## CaZrPb2O6 (space group F-43m)
HSE06 results
theoretical E<sub>gap</sub>: 4.17 eV